Relaxed structures from a DFT study of these cases:
- a 2-atom Mn cluster on θ-TaN(0001), with a full layer of NH in the places of the next N
- a single Mn adatom on θ-TaN(0001), with a full layer of NH in the places of the next N
- a 3-atom Mn cluster on θ-TaN(0001), with a full layer of NH in the places of the next N
- a 4-atom Mn cluster on θ-TaN(0001), with a full layer of NH in the places of the next N
- a 5-atom Mn cluster on θ-TaN(0001), with a full layer of NH in the places of the next N
- a 6-atom Mn cluster on θ-TaN(0001), with a full layer of NH in the places of the next N

They can include metastable forms and reference structures, such as a clean host or a free molecule. Learned potentials proposed many of the starting structures, and made any amorphous part.

A slab (H12Mn4N48Ta48, net moment 0.9 μB), relaxed in PBEsol with the first 36 atoms held:
112
Lattice="10.1499 0 0 -5.0749 8.79 0 0 0 29.4" pbc="T T F"
Ta 0 0 2
Ta 5.075 0 2
Ta 2.537 1.465 2
Ta 7.612 1.465 2
Ta 0 2.93 2
Ta 5.075 2.93 2
Ta -2.538 4.395 2
Ta 2.537 4.395 2
Ta 0 5.86 2
Ta 5.075 5.86 2
Ta -2.538 7.325 2
Ta 2.537 7.325 2
N 3.383 0 3.44
N 8.458 0 3.44
N 0.846 1.465 3.44
N 5.921 1.465 3.44
N -1.692 2.93 3.44
N 3.383 2.93 3.44
N 0.846 4.395 3.44
N 5.921 4.395 3.44
N -1.692 5.86 3.44
N 3.383 5.86 3.44
N -4.229 7.325 3.44
N 0.846 7.325 3.44
Ta 0 0 4.88
Ta 5.075 0 4.88
Ta 2.537 1.465 4.88
Ta 7.612 1.465 4.88
Ta 0 2.93 4.88
Ta 5.075 2.93 4.88
Ta -2.538 4.395 4.88
Ta 2.537 4.395 4.88
Ta 0 5.86 4.88
Ta 5.075 5.86 4.88
Ta -2.538 7.325 4.88
Ta 2.537 7.325 4.88
N 3.385 0.001 6.312
N 8.461 0.001 6.314
N 0.846 1.463 6.316
N 5.922 1.466 6.314
N -1.692 2.93 6.312
N 3.384 2.928 6.313
N 0.845 4.394 6.31
N 5.919 4.395 6.314
N -1.692 5.86 6.31
N 3.384 5.861 6.312
N 0.846 7.327 6.312
N 5.918 7.327 6.314
Ta 0 0 7.76
Ta 5.079 0.002 7.758
Ta 2.541 1.461 7.755
Ta 7.615 1.467 7.757
Ta -0.002 2.929 7.755
Ta 5.074 2.929 7.759
Ta 2.535 4.393 7.753
Ta 7.61 4.396 7.756
Ta -0.002 5.86 7.753
Ta 5.07 5.86 7.758
Ta -2.538 7.326 7.751
Ta 2.539 7.326 7.755
N 8.473 0.006 9.185
N 0.852 1.456 9.185
N 5.933 1.472 9.176
N -1.692 2.933 9.171
N 3.375 2.921 9.173
N 0.84 4.388 9.166
N 5.91 4.396 9.179
N -1.7 5.862 9.162
N 3.374 5.857 9.168
N 0.851 7.331 9.17
N 5.909 7.332 9.181
N -1.681 8.787 9.17
Ta 0.002 0.003 10.646
Ta 2.549 1.465 10.614
Ta 7.596 1.485 10.612
Ta 5.082 2.947 10.643
Ta -0.006 2.952 10.616
Ta 2.531 4.4 10.596
Ta 7.609 4.397 10.617
Ta 5.07 5.841 10.63
Ta -0.001 5.859 10.615
Ta -2.534 7.31 10.585
Ta 2.518 7.309 10.61
Ta 0.02 8.785 10.632
N 3.37 2.95 11.925
N 0.857 4.398 11.861
N 5.934 4.402 11.88
N -1.692 5.86 11.86
N 0.842 7.318 11.872
N 8.341 0.005 11.982
N 0.918 1.55 11.977
N 5.916 1.479 11.967
N -1.668 2.892 11.976
N 3.385 5.883 11.96
N -4.164 7.253 11.968
N -1.678 8.687 12.006
H 1.196 2.221 12.74
H -1.286 8.033 12.717
H 2.515 8.709 12.704
H 3.082 3.342 12.838
H -1.98 3.473 12.771
H 3.062 5.45 12.839
H -3.769 6.705 12.759
H 6.408 1.595 12.873
H 0.775 4.447 12.881
H 5.866 4.374 12.9
H -1.67 5.854 12.885
H 0.863 7.264 12.896
Mn 9.354 1.373 13.124
Mn 4.162 1.453 13.097
Mn 4.265 7.432 13.104
Mn 1.686 0.133 13.183

A slab (H12Mn4N48Ta48), relaxed in PBEsol with the first 36 atoms held:
112
Lattice="10.1499 0 0 -5.0749 8.79 0 0 0 29.4" pbc="T T F"
Ta 0 0 2
Ta 5.075 0 2
Ta 2.537 1.465 2
Ta 7.612 1.465 2
Ta 0 2.93 2
Ta 5.075 2.93 2
Ta -2.538 4.395 2
Ta 2.537 4.395 2
Ta 0 5.86 2
Ta 5.075 5.86 2
Ta -2.538 7.325 2
Ta 2.537 7.325 2
N 3.383 0 3.44
N 8.458 0 3.44
N 0.846 1.465 3.44
N 5.921 1.465 3.44
N -1.692 2.93 3.44
N 3.383 2.93 3.44
N 0.846 4.395 3.44
N 5.921 4.395 3.44
N -1.692 5.86 3.44
N 3.383 5.86 3.44
N -4.229 7.325 3.44
N 0.846 7.325 3.44
Ta 0 0 4.88
Ta 5.075 0 4.88
Ta 2.537 1.465 4.88
Ta 7.612 1.465 4.88
Ta 0 2.93 4.88
Ta 5.075 2.93 4.88
Ta -2.538 4.395 4.88
Ta 2.537 4.395 4.88
Ta 0 5.86 4.88
Ta 5.075 5.86 4.88
Ta -2.538 7.325 4.88
Ta 2.537 7.325 4.88
N 3.383 0.001 6.315
N 8.459 0 6.313
N 0.846 1.466 6.312
N 5.922 1.463 6.311
N -1.691 2.928 6.313
N 3.381 2.931 6.311
N 0.845 4.396 6.313
N 5.921 4.396 6.309
N -1.692 5.862 6.313
N 3.382 5.86 6.313
N -4.227 7.326 6.313
N 0.846 7.326 6.312
Ta 5.074 2.928 7.749
Ta 0.003 -0.001 7.756
Ta 2.535 1.467 7.753
Ta 7.614 1.462 7.759
Ta -0.001 2.93 7.756
Ta -2.539 4.396 7.753
Ta 2.533 4.395 7.759
Ta -0.002 5.862 7.756
Ta 5.076 5.859 7.753
Ta -2.536 7.328 7.759
Ta 2.538 7.324 7.756
Ta 0.003 8.789 7.753
N 3.392 0.015 9.177
N 0.842 1.463 9.172
N 5.923 1.459 9.169
N 3.376 2.929 9.169
N 8.455 2.925 9.175
N 0.836 4.403 9.173
N 5.919 4.392 9.16
N -1.7 5.871 9.177
N 3.38 5.855 9.175
N -4.215 7.324 9.177
N 0.845 7.321 9.172
N 3.395 8.785 9.173
Ta 5.082 0.004 10.612
Ta 2.537 1.474 10.612
Ta 7.625 1.478 10.645
Ta -0.02 2.938 10.618
Ta 5.081 2.94 10.578
Ta 2.542 4.412 10.645
Ta 7.609 4.394 10.608
Ta -0.01 5.838 10.611
Ta 5.075 5.857 10.608
Ta -2.538 7.325 10.65
Ta 2.554 7.311 10.618
Ta 5.06 8.77 10.611
N 3.437 0.093 11.941
N 5.911 1.5 11.922
N -1.695 2.946 11.873
N 3.418 2.939 11.922
N 5.92 4.394 11.85
N 3.399 5.866 11.873
N 0.736 1.435 11.991
N 0.829 4.382 11.961
N -1.675 5.877 11.956
N 0.875 7.215 11.99
N -4.223 7.348 11.956
N 3.38 8.769 11.961
H 3.737 0.614 12.829
H 0.044 1.469 12.777
H 5.688 1.943 12.832
H 3.914 2.968 12.831
H -2.018 5.378 12.792
H 1.247 6.634 12.779
H 5.666 6.802 12.792
H 8.435 2.95 12.896
H 5.906 4.37 12.873
H 0.483 4.745 12.87
H 3.411 5.85 12.896
H 3.867 8.65 12.87
Mn 1.732 2.836 13.033
Mn 1.59 8.778 13.033
Mn 1.774 0.004 13.155
Mn -0.885 7.399 13.155

A slab (H12Mn4N48Ta48, net moment 0.3 μB), relaxed in PBEsol with the first 36 atoms held:
112
Lattice="10.1499 0 0 -5.0749 8.79 0 0 0 29.4" pbc="T T F"
Ta 0 0 2
Ta 5.075 0 2
Ta 2.537 1.465 2
Ta 7.612 1.465 2
Ta 0 2.93 2
Ta 5.075 2.93 2
Ta -2.538 4.395 2
Ta 2.537 4.395 2
Ta 0 5.86 2
Ta 5.075 5.86 2
Ta -2.538 7.325 2
Ta 2.537 7.325 2
N 3.383 0 3.44
N 8.458 0 3.44
N 0.846 1.465 3.44
N 5.921 1.465 3.44
N -1.692 2.93 3.44
N 3.383 2.93 3.44
N 0.846 4.395 3.44
N 5.921 4.395 3.44
N -1.692 5.86 3.44
N 3.383 5.86 3.44
N -4.229 7.325 3.44
N 0.846 7.325 3.44
Ta 0 0 4.88
Ta 5.075 0 4.88
Ta 2.537 1.465 4.88
Ta 7.612 1.465 4.88
Ta 0 2.93 4.88
Ta 5.075 2.93 4.88
Ta -2.538 4.395 4.88
Ta 2.537 4.395 4.88
Ta 0 5.86 4.88
Ta 5.075 5.86 4.88
Ta -2.538 7.325 4.88
Ta 2.537 7.325 4.88
N 8.459 0.001 6.31
N 0.844 1.464 6.31
N 5.922 1.468 6.314
N -1.688 2.924 6.31
N 3.383 2.932 6.31
N 0.842 4.395 6.314
N 5.913 4.395 6.31
N -1.688 5.866 6.31
N 3.384 5.858 6.31
N -4.228 7.322 6.314
N 0.844 7.326 6.31
N -1.691 8.789 6.31
Ta -2.538 4.395 7.722
Ta 5.079 0.008 7.759
Ta 2.537 1.465 7.751
Ta 7.616 1.462 7.764
Ta 0.001 2.925 7.764
Ta 5.07 2.932 7.764
Ta 2.528 4.395 7.759
Ta 0.001 5.865 7.764
Ta 5.07 5.858 7.764
Ta -2.534 7.329 7.764
Ta 2.537 7.325 7.751
Ta -5.071 8.782 7.759
N -1.681 2.911 9.135
N 5.899 4.395 9.135
N -1.681 5.878 9.135
N 8.473 0.004 9.162
N 0.835 1.454 9.162
N 5.931 1.482 9.179
N 3.379 2.945 9.162
N 0.825 4.395 9.179
N 3.379 5.845 9.162
N -4.219 7.308 9.179
N 0.835 7.336 9.162
N -1.677 8.786 9.162
Ta -2.537 4.395 10.466
Ta 5.099 0.043 10.612
Ta 2.537 1.465 10.585
Ta 2.488 4.395 10.612
Ta 2.537 7.325 10.585
Ta -5.051 8.747 10.612
Ta 7.658 1.442 10.678
Ta -0.003 2.879 10.678
Ta 5.032 2.958 10.678
Ta 5.032 5.832 10.678
Ta -0.003 5.911 10.678
Ta -2.492 7.348 10.678
N 3.404 0.07 11.844
N 0.896 1.412 11.844
N 3.312 2.913 11.844
N 3.312 5.877 11.844
N 0.896 7.378 11.844
N 3.404 8.72 11.844
N 5.954 1.524 11.971
N 0.778 4.395 11.971
N -4.196 7.266 11.972
N -1.434 2.482 12.333
N 5.403 4.395 12.334
N -1.434 6.309 12.334
Mn 6.953 3.254 12.562
Mn -1.22 4.395 12.559
Mn -3.197 5.536 12.561
H 3.352 0.103 12.864
H 5.742 1.157 12.907
H 0.95 1.44 12.864
H 3.309 2.851 12.864
H 1.2 4.395 12.908
H 3.309 5.939 12.864
H 0.951 7.35 12.864
H -4.409 7.635 12.907
H 3.352 8.687 12.864
H -1.053 1.823 13.026
H 4.64 4.395 13.025
H -1.052 6.968 13.026
Mn -2.537 4.396 14.575

A slab (H12Mn4N48Ta48, net moment 4.4 μB), relaxed in PBEsol with the first 36 atoms held:
112
Lattice="10.1499 0 0 -5.0749 8.79 0 0 0 29.4" pbc="T T F"
Ta 0 0 2
Ta 5.075 0 2
Ta 2.537 1.465 2
Ta 7.612 1.465 2
Ta 0 2.93 2
Ta 5.075 2.93 2
Ta -2.538 4.395 2
Ta 2.537 4.395 2
Ta 0 5.86 2
Ta 5.075 5.86 2
Ta -2.538 7.325 2
Ta 2.537 7.325 2
N 3.383 0 3.44
N 8.458 0 3.44
N 0.846 1.465 3.44
N 5.921 1.465 3.44
N -1.692 2.93 3.44
N 3.383 2.93 3.44
N 0.846 4.395 3.44
N 5.921 4.395 3.44
N -1.692 5.86 3.44
N 3.383 5.86 3.44
N -4.229 7.325 3.44
N 0.846 7.325 3.44
Ta 0 0 4.88
Ta 5.075 0 4.88
Ta 2.537 1.465 4.88
Ta 7.612 1.465 4.88
Ta 0 2.93 4.88
Ta 5.075 2.93 4.88
Ta -2.538 4.395 4.88
Ta 2.537 4.395 4.88
Ta 0 5.86 4.88
Ta 5.075 5.86 4.88
Ta -2.538 7.325 4.88
Ta 2.537 7.325 4.88
N 8.459 0.002 6.31
N 0.844 1.465 6.311
N 5.922 1.467 6.313
N -1.688 2.925 6.311
N 3.383 2.932 6.31
N 0.843 4.395 6.315
N 5.915 4.395 6.31
N -1.689 5.865 6.311
N 3.383 5.858 6.31
N -4.228 7.323 6.314
N 0.844 7.324 6.311
N -1.691 8.789 6.31
Ta 7.609 4.395 7.728
Ta 5.078 0.004 7.758
Ta 2.538 1.465 7.751
Ta 7.615 1.464 7.763
Ta 0.002 2.926 7.765
Ta 5.07 2.931 7.761
Ta 2.53 4.395 7.761
Ta 0.001 5.863 7.765
Ta 5.069 5.859 7.761
Ta -2.534 7.327 7.762
Ta 2.537 7.325 7.751
Ta -5.072 8.786 7.758
N -1.686 2.922 9.146
N 5.902 4.393 9.144
N -1.686 5.873 9.145
N 8.47 0.006 9.164
N 0.837 1.457 9.163
N 5.929 1.475 9.181
N 3.386 2.942 9.165
N 0.832 4.393 9.18
N 3.384 5.849 9.165
N -4.223 7.316 9.179
N 0.837 7.332 9.162
N -1.68 8.785 9.162
Ta -2.523 4.397 10.489
Ta 5.095 0.033 10.612
Ta 2.543 1.468 10.59
Ta 2.503 4.395 10.62
Ta 2.541 7.323 10.591
Ta -5.056 8.76 10.615
Ta 7.646 1.449 10.669
Ta 0.004 2.884 10.673
Ta 5.058 2.942 10.651
Ta 5.05 5.847 10.653
Ta -0.002 5.904 10.674
Ta -2.51 7.351 10.664
N 3.399 0.063 11.844
N 0.896 1.422 11.849
N 3.34 2.921 11.847
N 3.338 5.872 11.848
N 0.891 7.37 11.848
N 3.398 8.723 11.847
N 5.945 1.5 11.976
N 0.764 4.395 11.975
N -4.201 7.284 11.982
N 8.7 2.484 12.33
N 5.512 4.401 12.252
N -1.451 6.301 12.301
Mn -1.25 4.38 12.512
Mn 6.945 3.171 12.734
Mn -3.211 5.628 12.717
H 3.34 0.09 12.863
H 5.696 1.083 12.884
H 0.955 1.454 12.868
H 3.334 2.841 12.865
H 1.174 4.404 12.915
H 4.728 4.406 12.926
H 3.337 5.956 12.866
H 0.949 7.335 12.867
H 5.7 7.698 12.89
H 3.343 8.688 12.867
H 9.093 1.819 13.013
H -1.076 6.973 12.986
Mn -2.321 4.719 14.684

A slab (H12Mn4N48Ta48, net moment 0.2 μB), relaxed in PBEsol with the first 36 atoms held:
112
Lattice="10.1499 0 0 -5.0749 8.79 0 0 0 29.4" pbc="T T F"
Ta 0 0 2
Ta 5.075 0 2
Ta 2.537 1.465 2
Ta 7.612 1.465 2
Ta 0 2.93 2
Ta 5.075 2.93 2
Ta -2.538 4.395 2
Ta 2.537 4.395 2
Ta 0 5.86 2
Ta 5.075 5.86 2
Ta -2.538 7.325 2
Ta 2.537 7.325 2
N 3.383 0 3.44
N 8.458 0 3.44
N 0.846 1.465 3.44
N 5.921 1.465 3.44
N -1.692 2.93 3.44
N 3.383 2.93 3.44
N 0.846 4.395 3.44
N 5.921 4.395 3.44
N -1.692 5.86 3.44
N 3.383 5.86 3.44
N -4.229 7.325 3.44
N 0.846 7.325 3.44
Ta 0 0 4.88
Ta 5.075 0 4.88
Ta 2.537 1.465 4.88
Ta 7.612 1.465 4.88
Ta 0 2.93 4.88
Ta 5.075 2.93 4.88
Ta -2.538 4.395 4.88
Ta 2.537 4.395 4.88
Ta 0 5.86 4.88
Ta 5.075 5.86 4.88
Ta -2.538 7.325 4.88
Ta 2.537 7.325 4.88
N 3.385 0.002 6.309
N 8.458 0.002 6.312
N 0.843 1.466 6.313
N 5.922 1.467 6.317
N 3.385 2.931 6.312
N 8.46 2.924 6.311
N 0.845 4.39 6.313
N 5.914 4.394 6.311
N -1.689 5.864 6.305
N 3.384 5.858 6.312
N 0.846 7.327 6.31
N 5.917 7.323 6.312
Ta 7.609 4.391 7.727
Ta 0.005 5.861 7.749
Ta -2.538 7.33 7.747
Ta 5.079 0.006 7.762
Ta 2.537 1.467 7.755
Ta 7.614 1.465 7.769
Ta -0.002 2.925 7.769
Ta 5.073 2.93 7.769
Ta 2.533 4.391 7.76
Ta 5.071 5.857 7.765
Ta 2.539 7.326 7.755
Ta 5.074 8.785 7.761
N -1.68 5.88 9.104
N 8.464 0.004 9.169
N 0.837 1.456 9.17
N 5.929 1.477 9.188
N -1.685 2.922 9.155
N 3.385 2.937 9.167
N 0.838 4.39 9.171
N 5.907 4.397 9.15
N 3.38 5.847 9.167
N 0.835 7.325 9.165
N 5.922 7.315 9.167
N -1.686 8.782 9.163
Ta -2.509 4.457 10.487
Ta 5.088 0.022 10.621
Ta 2.541 1.455 10.601
Ta 2.512 4.375 10.615
Ta 0.015 5.868 10.623
Ta -2.536 7.344 10.619
Ta 2.526 7.322 10.601
Ta 5.081 8.755 10.619
Ta 7.646 1.451 10.679
Ta 0.004 2.877 10.684
Ta 5.052 2.956 10.68
Ta 5.027 5.84 10.671
N 3.4 0.009 11.846
N -1.665 5.912 11.837
N 0.844 7.343 11.846
N 0.896 1.408 11.859
N 3.335 2.903 11.853
N 3.309 5.872 11.853
N 3.387 8.731 11.853
N 5.963 1.533 11.981
N 0.802 4.396 11.973
N 5.946 7.268 11.978
N -1.429 2.499 12.316
N 5.413 4.405 12.32
Mn 6.975 3.271 12.599
Mn -1.119 4.373 12.719
Mn 6.884 5.566 12.716
H 5.755 1.171 12.92
H 0.963 1.446 12.878
H 3.33 2.84 12.872
H 1.287 4.469 12.874
H 3.298 5.945 12.872
H 0.803 7.278 12.864
H -4.388 7.71 12.889
H -1.708 8.737 12.864
H 3.329 8.695 12.872
H -1.057 1.839 13.014
H 4.644 4.409 13.002
H -0.754 4.338 14.379
Mn 7.603 4.349 14.637

A slab (H12Mn4N48Ta48, net moment 0.3 μB), relaxed in PBEsol with the first 36 atoms held:
112
Lattice="10.1499 0 0 -5.0749 8.79 0 0 0 29.4" pbc="T T F"
Ta 0 0 2
Ta 5.075 0 2
Ta 2.537 1.465 2
Ta 7.612 1.465 2
Ta 0 2.93 2
Ta 5.075 2.93 2
Ta -2.538 4.395 2
Ta 2.537 4.395 2
Ta 0 5.86 2
Ta 5.075 5.86 2
Ta -2.538 7.325 2
Ta 2.537 7.325 2
N 3.383 0 3.44
N 8.458 0 3.44
N 0.846 1.465 3.44
N 5.921 1.465 3.44
N -1.692 2.93 3.44
N 3.383 2.93 3.44
N 0.846 4.395 3.44
N 5.921 4.395 3.44
N -1.692 5.86 3.44
N 3.383 5.86 3.44
N -4.229 7.325 3.44
N 0.846 7.325 3.44
Ta 0 0 4.88
Ta 5.075 0 4.88
Ta 2.537 1.465 4.88
Ta 7.612 1.465 4.88
Ta 0 2.93 4.88
Ta 5.075 2.93 4.88
Ta -2.538 4.395 4.88
Ta 2.537 4.395 4.88
Ta 0 5.86 4.88
Ta 5.075 5.86 4.88
Ta -2.538 7.325 4.88
Ta 2.537 7.325 4.88
N 3.382 0 6.31
N 0.845 1.465 6.311
N 5.921 1.463 6.307
N -1.691 2.931 6.31
N 3.38 2.931 6.309
N 0.847 4.396 6.313
N 5.921 4.398 6.31
N -1.691 5.86 6.311
N 3.382 5.861 6.315
N 0.848 7.324 6.312
N 5.919 7.324 6.313
N 3.383 8.788 6.312
Ta 7.614 1.464 7.75
Ta 5.073 2.932 7.738
Ta -0.001 8.788 7.75
Ta 2.536 1.465 7.756
Ta 0 2.929 7.758
Ta -2.537 4.396 7.756
Ta 2.536 4.397 7.763
Ta 0.001 5.861 7.76
Ta 5.073 5.862 7.763
Ta -2.538 7.324 7.758
Ta 2.538 7.323 7.767
Ta 5.073 8.789 7.759
N 5.921 1.464 9.133
N 3.376 2.932 9.149
N 5.922 4.402 9.149
N 3.385 0.002 9.164
N 0.851 1.461 9.171
N 8.455 2.929 9.164
N 0.849 4.396 9.176
N -1.691 5.854 9.171
N 3.381 5.863 9.186
N 0.85 7.328 9.174
N 5.917 7.322 9.176
N 3.379 8.788 9.174
Ta 2.51 1.462 10.631
Ta 7.628 1.462 10.606
Ta -0.002 2.936 10.613
Ta 5.07 2.938 10.557
Ta -2.521 4.417 10.631
Ta 2.516 4.388 10.649
Ta 0.005 5.861 10.624
Ta 5.092 5.875 10.648
Ta -2.542 7.329 10.613
Ta 2.551 7.302 10.647
Ta -0.005 8.775 10.607
Ta 5.072 8.786 10.624
N 5.904 1.495 11.827
N 3.394 0.026 11.939
N 0.816 1.468 11.864
N 3.368 2.894 11.922
N 8.43 2.934 11.939
N 0.827 4.396 11.869
N 5.959 4.39 11.922
N -1.68 5.888 11.864
N -4.221 7.341 11.869
N 8.405 -0.001 11.975
N 3.4 5.831 11.998
N 0.873 7.371 11.975
H 9.03 0.067 12.793
H -1.171 2.85 12.807
Mn 4.319 4.238 12.838
H 0.503 6.863 12.793
H -1.882 8.299 12.807
H 0.926 1.487 12.879
H 0.88 4.36 12.888
H -1.75 5.801 12.879
H 3.129 6.301 12.876
H 5.934 7.278 12.888
Mn 6.646 0.209 12.981
Mn 4.268 1.571 12.973
Mn 6.655 2.95 12.974
H 5.083 2.915 13.921
H 5.25 0.299 13.957
H 7.266 1.462 13.958

A slab (H12Mn4N48Ta48, net moment 4.1 μB), relaxed in PBEsol with the first 36 atoms held:
112
Lattice="10.1499 0 0 -5.0749 8.79 0 0 0 29.4" pbc="T T F"
Ta 0 0 2
Ta 5.075 0 2
Ta 2.537 1.465 2
Ta 7.612 1.465 2
Ta 0 2.93 2
Ta 5.075 2.93 2
Ta -2.538 4.395 2
Ta 2.537 4.395 2
Ta 0 5.86 2
Ta 5.075 5.86 2
Ta -2.538 7.325 2
Ta 2.537 7.325 2
N 3.383 0 3.44
N 8.458 0 3.44
N 0.846 1.465 3.44
N 5.921 1.465 3.44
N -1.692 2.93 3.44
N 3.383 2.93 3.44
N 0.846 4.395 3.44
N 5.921 4.395 3.44
N -1.692 5.86 3.44
N 3.383 5.86 3.44
N -4.229 7.325 3.44
N 0.846 7.325 3.44
Ta 0 0 4.88
Ta 5.075 0 4.88
Ta 2.537 1.465 4.88
Ta 7.612 1.465 4.88
Ta 0 2.93 4.88
Ta 5.075 2.93 4.88
Ta -2.538 4.395 4.88
Ta 2.537 4.395 4.88
Ta 0 5.86 4.88
Ta 5.075 5.86 4.88
Ta -2.538 7.325 4.88
Ta 2.537 7.325 4.88
N 3.38 0.002 6.315
N 0.85 1.465 6.317
N 5.922 1.468 6.313
N -1.691 2.929 6.314
N 3.384 2.931 6.319
N 0.846 4.394 6.314
N 5.923 4.387 6.312
N -1.697 5.859 6.313
N 3.377 5.859 6.31
N -4.226 7.331 6.31
N 0.844 7.324 6.309
N 3.387 8.788 6.314
Ta 5.074 0.002 7.746
Ta -0.01 5.859 7.749
Ta 5.079 5.856 7.719
Ta 0.007 0.005 7.765
Ta 2.542 1.473 7.771
Ta 7.619 1.457 7.757
Ta 0.002 2.928 7.756
Ta 5.076 2.925 7.771
Ta 2.533 4.393 7.761
Ta 7.612 4.387 7.763
Ta -2.539 7.33 7.761
Ta 2.532 7.326 7.753
N 3.362 5.871 9.13
N -4.224 7.344 9.147
N 3.377 0.01 9.171
N 0.866 1.467 9.182
N 5.939 1.464 9.164
N 3.386 2.946 9.209
N 8.458 2.922 9.177
N 0.829 4.404 9.158
N 5.936 4.36 9.157
N -1.717 5.86 9.177
N 0.835 7.314 9.152
N 3.403 8.765 9.177
Ta 5.038 5.871 10.46
Ta 7.655 1.416 10.607
Ta -0.017 2.935 10.617
Ta -0.058 5.865 10.592
Ta 0.008 8.781 10.584
Ta 0.07 0.027 10.675
Ta 2.594 1.48 10.669
Ta 5.117 2.888 10.683
Ta 7.604 4.352 10.668
Ta 2.456 4.487 10.654
Ta 2.487 7.301 10.659
Ta -2.545 7.358 10.668
N 5.992 1.381 11.834
N 0.778 7.333 11.838
N 8.484 2.877 11.858
N 0.728 4.402 11.934
N -1.625 8.78 11.852
N 0.866 1.545 11.963
N -1.732 5.862 11.97
N 3.451 8.692 11.966
N 3.714 2.624 12.349
N 6.122 3.999 12.297
N 2.886 5.839 12.339
Mn 4.438 6.922 12.408
N -3.962 7.722 12.351
Mn 4.282 4.558 12.714
Mn 6.43 5.845 12.706
Mn 1.963 3.1 12.773
H 0.426 4.817 12.83
H 8.294 0.25 12.904
H 0.524 1.242 12.887
H 5.984 1.333 12.857
H -1.622 2.919 12.878
H -1.349 5.925 12.925
H 0.772 7.407 12.858
H -1.607 8.734 12.873
H 4.122 1.933 13.003
H 6.504 3.315 12.971
H 2.148 5.902 13.055
H -3.577 8.357 13.07

A slab (H12Mn4N48Ta48, net moment 4.9 μB), relaxed in r2SCAN+rVV10 with the first 36 atoms held:
112
Lattice="10.1499 0 0 -5.0749 8.79 0 0 0 29.4" pbc="T T F"
Ta 0 0 2
Ta 5.075 0 2
Ta 2.537 1.465 2
Ta 7.612 1.465 2
Ta 0 2.93 2
Ta 5.075 2.93 2
Ta -2.538 4.395 2
Ta 2.537 4.395 2
Ta 0 5.86 2
Ta 5.075 5.86 2
Ta -2.538 7.325 2
Ta 2.537 7.325 2
N 3.383 0 3.44
N 8.458 0 3.44
N 0.846 1.465 3.44
N 5.921 1.465 3.44
N -1.692 2.93 3.44
N 3.383 2.93 3.44
N 0.846 4.395 3.44
N 5.921 4.395 3.44
N -1.692 5.86 3.44
N 3.383 5.86 3.44
N -4.229 7.325 3.44
N 0.846 7.325 3.44
Ta 0 0 4.88
Ta 5.075 0 4.88
Ta 2.537 1.465 4.88
Ta 7.612 1.465 4.88
Ta 0 2.93 4.88
Ta 5.075 2.93 4.88
Ta -2.538 4.395 4.88
Ta 2.537 4.395 4.88
Ta 0 5.86 4.88
Ta 5.075 5.86 4.88
Ta -2.538 7.325 4.88
Ta 2.537 7.325 4.88
N 8.463 -0.001 6.32
N 0.844 1.461 6.321
N 5.922 1.466 6.313
N -1.691 2.931 6.317
N 3.381 2.929 6.316
N 0.846 4.395 6.315
N 5.921 4.399 6.319
N -1.696 5.864 6.32
N 3.385 5.86 6.32
N 0.847 7.326 6.314
N 5.92 7.324 6.326
N -1.696 8.788 6.32
Ta 5.074 0.002 7.759
Ta 2.533 1.462 7.768
Ta 7.617 1.465 7.764
Ta 0.001 2.929 7.765
Ta 5.076 2.93 7.757
Ta -2.534 4.399 7.767
Ta 2.537 4.392 7.759
Ta -0.002 5.864 7.761
Ta 5.075 5.86 7.775
Ta -2.546 7.325 7.784
Ta 2.539 7.328 7.765
Ta 5.075 8.784 7.785
N 3.37 0.006 9.193
N 0.843 1.457 9.2
N 5.927 1.475 9.166
N -1.687 2.941 9.185
N 3.379 2.918 9.182
N 0.855 4.402 9.177
N 5.928 4.396 9.188
N -1.697 5.873 9.194
N 3.373 5.854 9.19
N 0.856 7.326 9.174
N 5.904 7.307 9.238
N 3.395 8.789 9.197
Ta 5.092 0.005 10.617
Ta 2.539 1.466 10.65
Ta 7.624 1.47 10.628
Ta 5.08 2.907 10.603
Ta -0.02 2.95 10.645
Ta -2.52 4.394 10.646
Ta 2.518 4.384 10.627
Ta -0.006 5.877 10.607
Ta 2.527 7.337 10.636
Ta 0.027 0.029 10.695
Ta 5.03 5.779 10.659
Ta -2.522 7.365 10.7
N 3.464 0.038 11.89
N 5.935 1.458 11.873
N 8.452 2.93 11.892
N 0.837 4.412 11.942
N 0.843 7.324 11.873
N 8.461 0.001 11.995
N 0.833 1.565 11.987
N 3.24 5.826 12.034
N -1.676 5.874 11.983
N 3.463 2.901 12.06
N 5.971 4.253 12.072
N -3.947 7.784 12.389
H 6.297 3.46 12.632
H 3.771 2.129 12.66
H 8.126 0.466 12.84
H 0.413 1.189 12.837
H 0.584 4.886 12.811
H 2.506 5.802 12.751
H 5.906 1.386 12.886
H -1.633 2.964 12.904
H -1.232 5.893 12.902
Mn 6.59 5.931 12.911
Mn 4.373 7.24 12.931
H 0.825 7.409 12.884
H -1.559 8.75 12.9
H -3.5 8.485 12.981
Mn 1.716 3.012 13.259
Mn 4.23 4.449 13.325
